DFT results

When ordered Hf0.5Zr0.5O2 (No. 65) is calculated with BEEF-vdW, the arithmetic mean of the Voigt and Reuss shear moduli is 98.31 GPa, the aggregate Young's modulus Y (VRH) is 253.3 GPa, the isotropic Poisson ratio (VRH) is 0.288, the longitudinal acoustic velocity (polycrystalline average) is 6.814 km/s and the polycrystalline shear wave velocity is 3.715 km/s.

When titanium zirconium vanadium telluride (TiZrVTe6) (No. 8) (+1.6% (001) biaxial strain) is calculated with r2SCAN+rVV10, the maximum first-shell Zr–neighbour separation r_max is 2.908 angstrom and the lattice strain perpendicular to the (001) planes is -0.699 %.

We ran PBEsol on HgCu2SiSeS2Te (No. 8) and found that its Debye temperature derived from elastic moduli is 242.5 K.

We ran PBEsol on InGaAl3Sb5 (R3m) (+3% biaxial strain in the (0001) plane, other dimensions held) and found that its strain energy Es is 19.81 meV atom⁻¹ and its mean biaxial stress (tension positive) is 3.239 GPa.

We ran LDA on In2CS (No. 122) and found that its CBM effective mass is 0.08 m_e.

We ran HSE06+D3 on VNO2F6 (No. 65) (external pressure of 2 GPa) and found that its mean atomic volume is 11.9 A^3/atom.

We ran PBEsol+DMFT on CrAg5 intermetallic (No. 65) and found that its maximum dynamically screened moment of a d shell in the paramagnetic state is 4.563 μB and its maximum short-time (τ = 0) d-shell moment is 4.613 μB.

We ran r2SCAN on calcium magnesium cobalt silicide (CaMgCo2Si2) (No. 164) (external pressure of 3 GPa) and found that its mean atomic volume is 15.6 A^3/atom.

We ran PET-OMat-S (machine-learned potential) on tin mercury selenide (Sn4HgSe5) (No. 139) and found that its arithmetic mean of the Voigt and Reuss shear moduli is 18.00 GPa, its aggregate Young's modulus Y (VRH) is 47.60 GPa, its elastic stiffness c11 is 77.23 GPa, its elastic stiffness c12 is 47.47 GPa, its elastic stiffness c13 is 20.73 GPa and its elastic stiffness c33 is 74.70 GPa.

We ran mTASK on orthorhombic palladium monosilicide and found that its density of states within about 0.2 eV of the Fermi energy is 0.210 states/eV per atom.

When titanium cobalt nickel germanide (Ti2CoNiGe2) (No. 26) is calculated with PBEsol, the E_form is -0.71 eV per atom.

When calcium scandium manganese germanide (CaScMn2Ge2) (No. 164) is calculated with AM05, the magnetization M is 1.12 μB/atom.